Calculated properties

According to HSE06, on the structure from r2SCAN+U, iron(II) pyrophosphate (Fe$_{2}$P$_{2}$O$_{7}$) [P-1] has an electronic dielectric constant of 2.99.

According to QSGW, ZnBeSi2N4 [I-4] has a calculated bandgap energy of 6.4 eV.